First-principles data

Q: What does PET-OMat-S (machine-learned potential) give for CoNiAgSb4 (space group C2/m, no. 12) (-0.5% isotropic strain within the (010) plane)?
A: The volume per atom is 20.9 Å³ per atom.

Q: What does DFT-PBEsol give for Sr3NbFe2S9 (space group P-3m1, no. 164)?
A: The volume per atom is 20.0 Å³ per atom.

Q: What does PET-OMat-S (machine-learned potential) give for Cd4TaNbO9 (space group P3c1)?
A: The volume per atom is 13.6 Å³ per atom.

Q: What does MACE-MPA-0 (machine-learned potential) give for Sc5HfN5 (space group C2/m, no. 12) (under 9 GPa)?
A: The volume per atom is 12.0 Å³ per atom.

Q: What does MACE-MPA-0 (machine-learned potential) give for Fe7Co5PtNi (space group P4mm, no. 99) (under 5 GPa)?
A: The volume per atom is 11.8 Å³ per atom.

Task: estimate the DFT (r2SCAN) result for Al4GaN4As (space group I-4m2, no. 119) (under uniaxial strain of +3% in the [001] direction).
Answer: volume per atom 12.6 Å³ per atom

Task: estimate the PET-OMat-S (machine-learned potential) result for Fe3Ni (space group Immm, no. 71).
Answer: volume per atom 11.5 Å³ per atom

Task: estimate the MACE-MPA-0 (machine-learned potential) result for Pb2Sn6Se7S (space group Cm, no. 8).
Answer: volume per atom 28.8 Å³ per atom

Q: What does DFT (LDA) give for carbon diselenide (CSe2) (space group P42/mnm, no. 136)?
A: The volume per atom is 25.9 Å³ per atom.

Q: What does hybrid DFT (HSE06) give for IrCu2Al4 (space group Cmmm, no. 65) (under 4.5 GPa)?
A: The volume per atom is 14.0 Å³ per atom.

Q: What does PET-MAD-S 1.6 (machine-learned potential) give for Sc4In3N7 (space group I4/mmm) (+1% biaxial strain in the (001) plane)?
A: The volume per atom is 12.0 Å³ per atom.

Q: What does DFT (r2SCAN) give for V5W2Cr (space group I4/mmm) (at 6 GPa)?
A: The volume per atom is 13.3 Å³ per atom.

Q: What does DFT (r2SCAN) give for Ba2UNiO6 (space group Fm-3m, no. 225)?
A: The volume per atom is 14.4 Å³ per atom.

Task: estimate the PET-OMAD-S (machine-learned potential) result for Cu4LiAl (space group C2/m, no. 12).
Answer: volume per atom 11.9 Å³ per atom

Q: What does rev-vdW-DF2 give for InAl3P3Sb (space group Pmm2) (-1% uniaxial strain along [001])?
A: The volume per atom is 24.1 Å³ per atom.

Task: estimate the HSE12 result for VPb2 (space group P6222, no. 180) (remark: not the ground state).
Answer: volume per atom 25.9 Å³ per atom

Q: What does hybrid DFT (HSE06) give for FeZn2InN (space group P4/mmm, no. 123) (remark: not the ground state; doubtful)?
A: The volume per atom is 15.5 Å³ per atom.

Task: estimate the DFT-PBEsol result for Co6PdPt3Ni4 (space group P1).
Answer: volume per atom 11.8 Å³ per atom

Q: What does hybrid DFT (HSE06) give for Nb2Rh2GaBi (space group I-42d, no. 122)?
A: The volume per atom is 18.9 Å³ per atom.

Q: What does MACE-MPA-0 (machine-learned potential) give for CuAgSb2O4 (space group P1, no. 1)?
A: The volume per atom is 17.4 Å³ per atom.

Task: estimate the MACE-MPA-0 (machine-learned potential) result for Hf2RuAl3 (space group P63/mmc, no. 194).
Answer: volume per atom 16.8 Å³ per atom

Q: What does SevenNet-l3i5 (machine-learned potential) give for Ag2UO4 (space group Cmmm, no. 65)?
A: The volume per atom is 17.6 Å³ per atom.

Task: estimate the DFT (r2SCAN) result for Mg2CdHg3O6 (space group C2/m, no. 12).
Answer: volume per atom 14.3 Å³ per atom

Q: What does hybrid DFT (HSE06) give for Hg2Mg4S3Se3 (space group P3m1, no. 156)?
A: The volume per atom is 25.5 Å³ per atom.